{"formula": "the reaction SiHCl3* → SiCl3* + H* on Ru/Si-terminated CsCl-type RuSi(110) precovered with 2.1 tmm per nm²", "case": "0.97 nm² cell, tmm: trimethylenemethane", "xc": "harmonic transition-state theory on r²SCAN+rVV10//rev-vdW-DF2", "remark": "the same calculation in rev-vdW-DF2 missed its lab check on clean surfaces' barriers; it may split as it lands; a lower path may have been missed; may be too fast, as any rise to the separated fragments isn't counted", "log10 of the forward rate constant in s⁻¹ at 200 °C": 11.5, "log10 of the forward rate constant in s⁻¹ at 300 °C": 11.6, "log10 of the forward rate constant in s⁻¹ at 400 °C": 11.6}
{"formula": "splitting of adsorbed O₂ into 2 adsorbed oxygen atoms on the ruthenium (0001) surface carrying 9.8 CO species per square nanometer", "case": "surface cell area 1.02 nm²", "xc": "harmonic transition-state theory on RPBE//rev-vdW-DF2", "log10 of the forward rate constant in s⁻¹ at 200 °C": 11.7, "log10 of the forward rate constant in s⁻¹ at 300 °C": 12.0, "log10 of the forward rate constant in s⁻¹ at 400 °C": 12.1, "log10 of the site-normalized backward rate constant in s⁻¹ at unit coverages, 300 °C": -15.4}
{"formula": "the reaction CCHC* → CHC* + C* on Rh(111) precovered with 4.0 C per nm²", "case": "1.01 nm² cell", "xc": "harmonic transition-state theory on rev-vdW-DF2", "remark": "this method missed its lab check on clean surfaces' barriers; the layer rearranges into a higher form than its reference, and a lower one may exist", "log10 of the forward rate constant in s⁻¹ at 200 °C": -1.0, "log10 of the forward rate constant in s⁻¹ at 300 °C": 1.6, "log10 of the forward rate constant in s⁻¹ at 400 °C": 3.5, "log10 of the site-normalized backward rate constant in s⁻¹ at unit coverages, 300 °C": 5.4}
{"formula": "reaction Ru(tmm)(CO)3* → Ru(CO)3* + tmm* on Al-terminated RuAl(100) precovered with 16.1 H per nm²", "case": "1.61 nm² cell, tmm: trimethylenemethane", "xc": "harmonic transition-state theory on r²SCAN+rVV10//rev-vdW-DF2", "remark": "the same calculation in rev-vdW-DF2 missed its lab check on clean surfaces' barriers; DFT didn't follow the whole path; may be too fast, as any rise to the separated fragments isn't counted", "log10 of the forward rate constant in s⁻¹ at 200 °C": 6.3, "log10 of the forward rate constant in s⁻¹ at 300 °C": 7.4, "log10 of the forward rate constant in s⁻¹ at 400 °C": 8.2, "base-10 logarithm of the reaction probability per incident gas molecule at 300 °C, if not blocked by the layer": 0.0}